First-principles data

Crystal; Space group; Case; Functional; Remark; Result
rutile titania; P4₂/mnm, No. 136; iron-on-titanium substitution, charge 0, spin 2, about D2h symmetry, nucleus: Ti with 6 O at 1.93 to 1.99 Å, 2.9 Å from the atom with the most spin, mean of 2 alike; HSE06; hardly checked against measurements for such a metal; "isotropic hyperfine parameter a for ⁴⁷Ti -1.92 MHz; titanium-47 axial hyperfine parameter b, defined by A∥ = a + 2b -0.31 MHz"
tetragonal STO; I4/mcm, No. 140; pair made of a hydrogen interstitial defect and a vacancy on the strontium sublattice, charge 0, spin 1/2, about C1 symmetry, nucleus: Ti with 6 O at 1.84 to 2.10 Å, 2.06 Å from the atom with the most spin; PBEsol on HSE06 geometries; "this charge is never the stable one; some of the distortion may be the host's own"; "isotropic hyperfine parameter a for ⁴⁷Ti 2.18 MHz; titanium-47 axial hyperfine parameter b, defined by A∥ = a + 2b -0.10 MHz; e²qQ/h of ⁴⁷Ti -9.16 MHz; site spin magnetisation (Voronoi-cell integration) -0.022 electrons"
m-hafnia; -; pair made of a vacancy on the oxygen sublattice and a titanium-on-hafnium substitution, charge -1, spin 1/2, on the O site with 3 Hf at a mean 2.08 Å, about C1 symmetry, nucleus: Ti with 6 O at 2.04 to 2.41 Å, part of the defect and with the most spin; r2SCAN on HSE06 geometries; "transition-metal guests' couplings missed their lab check; much of the isotropic part may be the PAW potential's error; the orbital term is left out, and may be large; in a test radical the isotropic part was over 25% off the all-electron value"; isotropic hyperfine parameter a for ⁴⁷Ti -6.28 MHz